Computed values

Formula	Symmetry	Case	Theory	Remark	Result
ordered Zr2In0.5Ga0.5	I422	-	HSE06	-	density of states within about 0.2 eV of the Fermi level 0.808 states/eV per atom
AgCuPS4	I-4	-4.5% biaxial strain in the (001) plane, other dimensions held	r2SCAN+rVV10	-	computed band gap 0.00 eV
Pb<sub>3</sub>Te<sub>4</sub>Zn	P-43m	-	TPSS	-	volume 43.3 Å³/atom
Cs<sub>2</sub>Mg<sub>4</sub>SSe<sub>3</sub>	Amm2	-	optB86b-vdW	-	density of states within about 0.2 eV of the Fermi level 0.475 states/eV per atom
MgNY<sub>3</sub>	Pm-3m	biaxially strained by -1.5% in the (001) plane	r2SCAN	-	volume 22.8 Å³/atom
HfNiPt<sub>2</sub>	I4/mmm	-	TPSS	-	energy of formation -0.88 eV/atom
AgAlZr<sub>2</sub>	Pmmm	-	PBEsol	doubtful	Drude plasma energy (mean over directions) 5.143 eV
ordered PrCuGe0.5Sn0.5	P-6m2	-	SevenNet-l3i5 (machine-learned potential)	-	shear modulus (Hill average) 28.33 GPa; Young's modulus (Hill average) 74.59 GPa; elastic constant C11 128.9 GPa; elastic constant C12 62.94 GPa; elastic constant C13 52.21 GPa; elastic constant C33 65.35 GPa
CsCl-type BrCs	-	-	r2SCAN	-	volume 40.5 Å³/atom
AsBa<sub>2</sub>F<sub>2</sub>SbZn<sub>2</sub>	P4mm	-1% axial strain in the [100] direction	GAM	-	energy relative to the unstrained cell 0.610 meV/atom; uniaxial stress, positive in tension -0.745 GPa
Mo<sub>2</sub>Ti<sub>3</sub>	R-3m	biaxially strained by +1% in the (0001) plane	HISS	without LO-TO splitting	top optical phonon 281 cm-1
LiRuF6	P312	-1.2% biaxial strain in the (0001) plane	PBEsol	-	lowest optical phonon at the zone centre (negative if imaginary) 116.0 cm⁻¹
InRu<sub>3</sub>Zr<sub>2</sub>	P4/mmm	-	HSE06	-	density of states within about 0.2 eV of the Fermi level 0.325 states/eV per atom
MgHg6Te7	R3m	+0.8% uniaxial strain along [0001]	r2SCAN	-	volume 35.4 Å³/atom
Ba2AuAs	R3m	-	HSE06	-	computed smallest direct gap 1.223 eV
BMg<sub>3</sub>N<sub>3</sub>	P4/mmm	12 GPa	PET-MAD-S 1.6 (machine-learned potential)	without LO-TO splitting	top optical phonon 1842 cm-1
CLu<sub>2</sub>S	P6<sub>3</sub>/mmc	-	PBEsol	-	volume 16.9 Å³/atom
STi	P6<sub>3</sub>/mmc	-	PBEsol+DMFT	-	largest lasting moment of a d shell in the paramagnet 0.195 μB; largest instantaneous moment of a d shell 1.622 μB; mass enhancement of the quasiparticles 1.288
Pd<sub>3</sub>Pt<sub>6</sub>ScY<sub>2</sub>	C2/m	biaxially strained by -1.5% in the (010) plane	PET-MAD-S 1.6 (machine-learned potential)	-	lowest optical phonon at the zone centre (negative if imaginary) 74.06 cm⁻¹
Mg5Se3Te2	R3m	-	PBEsol	-	volume 28.9 Å³/atom
Ga<sub>2</sub>SbSe<sub>3</sub>Te	Cm	-	PET-MAD-S 1.6 (machine-learned potential)	-	highest zone-centre vibration of the computed cell 270.0 cm⁻¹
TaTiNbAu	P4mm	-	PET-OMat-S (machine-learned potential)	-	bulk modulus 155 GPa
C<sub>2</sub>Hf<sub>3</sub>N<sub>2</sub>Ti	P-6m2	-	r2SCAN	-	density 11.39 g/cm³; mean distance to the nearest neighbour 2.236 Å; lattice constant a 3.143 Å; lattice constant c 10.83 Å; mean distance from the Ti site to its 6 nearest neighbours 2.202 Å
CdBe2S2Se	Imm2	+1.6% uniaxial strain along [100]	r2SCAN	-	energy relative to the unstrained cell 1.559 meV/atom; uniaxial stress, positive in tension 1.681 GPa